DFT results

compound & system & functional & remark & TS energy vs. gas-phase reactant [eV] \\
\hline
the reaction CH3OH* → CH3O* + H* on Mo(110) precovered with 2.7 CH2CHCH2 per nm² & 1.12 nm² cell & rev-vdW-DF2 & this method missed its lab check on clean surfaces' barriers; any barrier to entering the layer is left out & -0.38 \\